Calculated properties

Formula	Space group	System	Theory	Remark	Result
Mo4S2Se5Te	P3m1	-	GFN1-xTB (tight binding)	-	VRH shear modulus G 25.49 GPa; Young's modulus E in the Hill approximation 65.11 GPa; elastic stiffness coefficient c11 133.0 GPa; elastic stiffness coefficient c12 22.91 GPa
B4 Hf1 Ti1	Immm	-	GGA-PBE	-	V/N 9.3 Å^3/atom
WMo2S4Se2	P3m1	-	PBE0	-	calculated largest eigenvalue gap in the neighborhood of the Fermi level 1.822 eV; calculated HOMO-LUMO gap 1.822 eV
Al5 As3 Sb2	R3m	-	GGA-PBE	-	V/N 26.1 Å^3/atom
ZnSnO3	C2/m	-	GGA-PBEsol	doubtful	mh* (harmonic average over directions) 2.829 m_e
As2 Ge1 O1 Si1(010) surface	Cc	thickness t = 12.7 Å	HSE06@PBE	-	ionization energy 5.53 eV
wurtzite InN	P63mc	(11-20) surface, 5.3 Å film	PET-MAD-S 1.6 (machine-learned potential)	-	surface energy σ 1.54 J m⁻²
Cd1 Pd5 Se1	P4/mmm	neutral palladium vacancy (12-fold site), simulation box of 28 atoms	GGA-PBE	-	average outward breathing displacement of the defect's nearest neighbours -0.018 angstrom; maximum change in position of a host atom 0.073 angstrom
Cl3 Ge1 Rb1(100) surface	P2₁/m	thickness t = 10.9 Å	HSE06@PBE	-	electron affinity (EA) 1.81 eV
Ga1 In1 S2	P6₃mc	-	optB88-vdW	doubtful: it includes the strain energy of another functional's geometry	enthalpy of formation -0.70 eV/atom
Ni1 Si1 V1	F4̄3m	-	GGA-PBE	doubtful	electronic DOS in a window of about ±0.4 eV centered on the Fermi energy 0.986 states/eV per atom; spin polarisation of the electronic states near the Fermi level 70.95 %
O3 Si1 Zn1(001) surface	C2/m	thickness t = 16.6 Å	WC	-	calculated minimum direct band gap 2.878 eV
Re1 Se4 W1	Cm	nanosheet, 1-layer	PBE+rVV10L	-	E_vac − EF 4.35 eV
Al3 Lu1 O6	R3	neutral lutetium vacancy, 40-atom supercell, referenced to the pure elements	MACE-MPA-0 (machine-learned potential)	-	formation energy E_f 11.42 eV
Ge1 Sb2 Se4	R3m	-	r2SCAN+rVV10	-	calculated minimum direct band gap 0.457 eV
HfMn5As4	Cm	-	GGA-PBEsol	-	electronic DOS in a window of about ±0.4 eV centered on the Fermi energy 0.716 states/eV per atom; spin polarisation of the electronic states near the Fermi level -8.24 %; maximum atom-resolved spin moment 2.980 μB; ΔH_mix relative to Mn₃As₂ (C2/m) and Hf₃As₂ (C2/m) -14.98 meV per atom
Hf3ZrO8	P-42m	-	r2SCAN meta-GGA	-	calculated largest eigenvalue gap in the neighborhood of the Fermi level 5.012 eV; calculated HOMO-LUMO gap 5.012 eV
Al1 C1 Nb1 Ti1	P6₃mc	-	GGA-PBE	-	enthalpy of formation -0.69 eV/atom
As3 Sb1 Ta5	Cm	-	revPBE	-	electronic DOS in a window of about ±0.4 eV centered on the Fermi energy 0.351 states/eV per atom
Cd3 S1 Se1 Te1	P1	antimony substitutional on tellurium (site 1 of 2), 1/4 substitution	MACE-MPA-0+D3(BJ) (machine-learned potential)	-	energy of substitution 1.23 eV
Nb1 S2	P3̄m1	nanosheet, 2L	vdW-DF	-	E_vac − EF 5.43 eV
Ru1 W1	P6̄m2	neutral tungsten-on-ruthenium antisite defect, simulation box of 36 atoms	GGA-PBE	-	electronic DOS in a window of about ±0.4 eV centered on the Fermi energy 0.910 states/eV per atom
Br2 Cl4 Cs2 Ti1(110) surface	Imm2	thickness t = 18.0 Å	revTPSS	-	electron affinity (EA) 4.29 eV
half-Heusler DyNiSb	-	-	PW91	-	electronic DOS in a window of about ±0.2 eV centered on the Fermi energy 2.430 states/eV per atom; mean Fermi speed 0.312 10⁵ m/s; spin polarisation of the electronic states near the Fermi level -93.68 %; maximum atom-resolved spin moment 5.112 μB
Cd5 S2 Se1 Te2	Cm	arsenic substitutional on tellurium (site 2 of 2), 1/6 substitution	PET-OMat-S (machine-learned potential)	-	energy of substitution 1.16 eV
Ga2 In1 P3(101̄0) surface	P6₃mc	thickness t = 3.4 Å	r2SCAN meta-GGA	-	electron affinity (EA) 3.25 eV
Mo1 Si4 W1	P2	niobium substitutional on tungsten (site 2 of 3), 1/6 substitution	GGA-PBE	-	calculated HOMO-LUMO gap 0.000 eV
S1 Se1 Zn2(010) surface	Cm	thickness t = 9.7 Å	r2SCAN meta-GGA	-	electron affinity (EA) 3.43 eV
Mn1 Na1 Sb1(100) surface	P4/nmm	thickness t = 8.7 Å	GGA-PBEsol	not the ground state	surface energy σ 0.65 J m⁻²
Al2PbGeI2	P3m1	sheet, 1 layer	PET-OMAD-S (machine-learned potential)	doubtful: it includes the strain energy of another functional's geometry	enthalpy of formation -0.17 eV/atom
Nb1 P2 Ta1(010) surface	Pc	thickness t = 14.1 Å	HSE06 hybrid DFT	doubtful: the step to a band edge, which was taken from another method's bands, may not hold here	ionization energy 3.92 eV
α-MoGe₂(001) surface	-	thickness t = 12.8 Å	DFT-LDA	-	E_vac − EF 3.97 eV